r²SCAN run on hafnium mononitride in Fm-3m, O trapped at a vacancy of Hf, O next to 3 Hf and 4 N finished: shortest O-Hf distance = 2.00 Å, shortest O-N distance = 2.24 Å, distance of O from the nearest ideal Hf site (a vacated one) = 1.56 Å